First-principles data

RPBE + transition-state theory with r2SCAN vibrations predicts that the Ti vacancy on Si/Ti-terminated C54 TiSi2(100) (ideal termination, axes in increasing length a, b, c) (remark: the same calculation in r2SCAN missed its lab check on pure metals' adatoms; a lower path may exist; may depend on the cell's size; may not be converged with the cell's size; this ideal face wouldn't be stable in equilibrium) has a log10 D_defect (cm²/s) at 300 °C, ∥ [0-11] of -10.3.